1. otherwise H-passivated Si(001)-(2×1) surface, band of the twist of SiH2 bonded to C and Cl (one mode per cell) at the reacting site after the step SiH2Cl2(g) → SiH2Cl* + Cl* (at the two atoms of one dimer (bare Si and bare C)), lateral cell size 2.4 nm²: r2SCAN+rVV10 (remark: not checked against measurements; the product may have lower forms) out-of-plane IR intensity per cell 0.2 km/mol
2. α-cristobalite SiO2(101) with 4.9 single silanols per nm², band of the wag of CH2 bonded to C and Mo (mixed with the rock of CH3 bonded to C; one mode per cell) at the reacting site after the step O-MoCl4* + BEt3 → O-MoEtCl3* + BEt2Cl (earlier: MoCl5 binds at O-H and loses Cl as HCl), 1.6 nm² cell: GGA-PBEsol (remark: not checked against measurements; the product may have lower forms) out-of-plane IR intensity per cell 3.0 km/mol
3. β-Si3N4(0001) with 6.0 NH2/nm² and 6.0 NH/nm², band of the rock of NH2 bonded to Si (one mode per cell) at the reacting site after the step N-HfCl3* + N2H4 → N-HfCl2(NHNH2)* + HCl (earlier: HfCl4 binds at N-H and loses Cl as HCl), lateral cell size 1.5 nm²: r2SCAN+rVV10 (remark: not checked against measurements; the product may have lower forms; less sure, as it couples to atoms that were held) out-of-plane IR intensity per cell 0.4 km/mol
4. bare GaN(10-10), band of the antisymmetric Si-C stretch of CH3 bonded to Si (mixed with the rock of CH3 bonded to Si; the higher in wavenumber of 2 such; 2 modes per cell) at the reacting site after the step SiMe3(NMe2) → SiMe3* + NMe2*, 1.0 nm² cell: r2SCAN+rVV10 (remark: not checked against measurements; the product may have lower forms) out-of-plane IR intensity per cell 0.5 km/mol
5. clean (110) surface of molybdenum, band of the symmetric Mo-C stretch of CH bonded to two C and two Mo (mixed with the skeletal bend at CH bonded to two C and two Mo; Mo-C stretch of CH bonded to two C and Mo; one mode per cell) at the reacting site before the step C5H5* + H* → CpH (earlier: CpH dissociates at a bond to H), lateral cell size 1.1 nm²: GGA-PBEsol (remark: not checked against measurements) out-of-plane IR intensity per cell 0.2 km/mol
6. amorphous InGaZnO4 surface model (OH coverage = 6.9 nm⁻²), band of the Si-H stretch of SiH3 bonded to O (the 3rd highest in wavenumber of 3 such; one mode per cell) at the reacting site after the step O-H* + SiH3(NiPr2) → O-SiH3* + HNiPr2, lateral cell size 1.2 nm²: GGA-PBEsol (remark: not checked against measurements; one small patch, and a learned potential made the glass; the product may have lower forms) out-of-plane IR intensity per cell 0.3 km/mol
7. hydroxylated α-Al2O3(0001) (15.3 bridging OH/nm²), band of the O-H stretch of hydrogen-bonded OH bonded to two Al (the lower in wavenumber of 2 such; one mode per cell) at the reacting site before the step O-SiMe3* + AlMe3 → O-AlMe2* + SiMe4 (earlier: SiMe3(NMe2) binds at O-H and loses NMe2 as HNMe2), lateral cell size 1.4 nm²: GGA-PBEsol (remark: not checked against measurements; rough, from few k-points) IR intensity per cell summed over both in-plane directions 610 km/mol
8. bare Ir(111), band of the C-O stretch of CO bonded to three Ir (one mode per cell) at the reacting site after the step CoCp(CO)2 → Co(C5H5)(CO)* + CO*, 1.0 nm² cell: r2SCAN+rVV10 (remark: not checked against measurements; the product may have lower forms) out-of-plane IR intensity per cell 43 km/mol